Simulation summary

Within r2SCAN+rVV10 with HSE06 band edges, I-4 Cu2ZnGeTe4(100) on top of C2/m gallium oxide (100), coincidence cell 2 is found to have a ΔEv (Cu2ZnGeTe4 relative to Ga2O3) of 3.04 eV and a ΔEc (Cu2ZnGeTe4 relative to Ga2O3) of -0.740 eV. I4/mcm thallium indium ditelluride (110) on top of P63mc cadmium sulfide (10-10) was studied in r2SCAN+rVV10 with HSE06 band edges, where its ΔEv (TlInTe2 relative to CdS) equals 1.50 eV and its ΔEc (TlInTe2 relative to CdS) equals 0.224 eV. Within r2SCAN+rVV10 with HSE06 band edges, F-43m boron nitride (110) on top of P-3m1 CaO2H2(0001) is found to have a ΔEv (BN relative to CaO2H2) of -1.46 eV and a ΔEc (BN relative to CaO2H2) of -1.82 eV. Fm-3m calcium oxide (100) on top of F-43m gallium phosphide (100) was studied in r2SCAN+rVV10 with HSE06 band edges, where its ΔEv (CaO relative to GaP) equals -2.80 eV and its ΔEc (CaO relative to GaP) equals 0.301 eV.